{"compound": "CaCuSb", "space_group": "#194", "method": "DFT-PBEsol", "remark": "without LO-TO splitting", "highest zone-center phonon frequency [cm⁻¹]": 222}
{"compound": "Sc₅InN₆", "space_group": "#47", "method": "TPSSh", "calculated smallest direct gap [eV]": 1.132}
{"compound": "WPt", "space_group": "#51", "method": "DFT (r2SCAN)", "volume [Å³ per atom]": 15.3}
{"compound": "Ca₂ZrTiO₆", "space_group": "#12", "method": "r2SCAN+D3(BJ)-ATM", "remark": "without LO-TO splitting", "highest zone-center phonon frequency [cm⁻¹]": 816}
{"compound": "Zr₃MoN₄", "space_group": "#25", "method": "vdW-DF-C09", "density of states within about 0.2 eV of the Fermi level [states/eV per atom]": 0.431}
{"compound": "NbRuIrCo", "space_group": "#47", "system": "at 4.5 GPa", "method": "hybrid DFT (HSE06)", "lowest optical phonon at the zone centre (negative if imaginary) [cm⁻¹]": 157.3}
{"compound": "YLuRu₄Ge₂Si₂", "space_group": "#38", "method": "HISS+SOC", "density of states within about 0.4 eV of the Fermi level [states/eV per atom]": 0.312, "energy of mixing from YRu2GeSi and LuRu2GeSi in the I4mm structure [meV/atom]": 0.791}
{"compound": "Ca₂S₅O", "space_group": "#5", "method": "DFT (r2SCAN)", "mean electron effective mass [electron masses]": 0.98}
{"compound": "Hf₂Si₂SeS", "space_group": "#99", "method": "DFT-PBEsol", "volume [Å³ per atom]": 16.9}
{"compound": "ScZr3C", "space_group": "Pm-3m", "system": "on the lattice of ScZr3O", "method": "SOGGA11", "lowest optical phonon at the zone centre (negative if imaginary) [cm⁻¹]": 140.3}
{"compound": "germania (GeO₂)", "space_group": "#164", "method": "SCAN", "calculated band gap [eV]": 3.87, "expt.": "GeO2 (rutile, P42/mnm): band gap 4.6 eV"}
{"compound": "HfTiGe", "space_group": "#46", "method": "PET-OMat-S (machine-learned potential)", "transverse speed of sound in a polycrystal [km/s]": 3.053, "elastic Debye temperature [K]": 384.2}